First-principles data

InGaZnO₄ in the amorphous state, Ga atom (bonded to 4 O; 3.90 Å from the defect) at interstitial H (charge -1; as H on metal; nearest metals In at 1.9 Å, In at 2.0 Å, Zn at 3.3 Å, Zn at 3.3 Å and Ga at 3.3 Å) / HSE06 on r2SCAN geometries (remark: such values missed their lab check; a learned potential made the glass; usually not the lowest form at this charge) / quadrupole coupling C_Q of ⁷¹Ga 27.8 MHz